Calculated properties

With transition-state theory on optB88-vdW//r2SCAN+rVV10 (no better than guessing on published processes), we obtain for the initial uptake of tetrakis(tert-butoxo)hafnium after the inhibitor butanethiol (100 Pa; a layer with a one-molecule gap in each cell wherever it stays) on bare Cu(111) versus amorphous Si3N4 with 4.3 NH2 and 4.3 NH per nm² (gas-phase precursor at a pressure of 10 Pa) (remark: r2SCAN+rVV10 missed its lab check on sticking probabilities; first steps on ideal surfaces, not a film's selectivity; one patch of a glass that a learned potential made; the slab has a lower form; this approach missed its lab check on selectivity; uptake on Cu(111) may be too high) a log10 of the uptake rate on Cu(111) over that on Si3N4 (150 °C) of -22.3 and a log10 of the uptake rate on Cu(111) over that on Si3N4 (250 °C) of -19.5.